Calculations on YIrSi2 [Cmcm] with r2SCAN yield a calculated E$_{g}$ of 0.00 eV.